First-principles data

| crystal | space group | case | theory | remark | result |
|---|---|---|---|---|---|
| AuCu2Sn3 | C2/m | - | DFT-PBEsol | - | shortest interatomic contact 2.589 Å |
| C40 TaSi2 | P6422 | (0001) surface, 8.7 Å film | DFT-PBEsol | - | average DOS within approximately ±0.2 eV of the Fermi level 0.736 states/eV per atom |
| SnGeSi₁₄ | P4̄2m | Ga-on-Si substitution (site 5 of 5), on 1 of 28 sublattice sites | DFT-PBEsol | - | lattice parameter a 5.517 Å; c 11.11 Å; relative variation of the volume per atom 0.521 % |
| WMo2CrN4 | P-3m1 | (11-20) surface, 5.6 Å film | DFT (LDA) | doubtful | surface energy γ 2.79 J m-2 |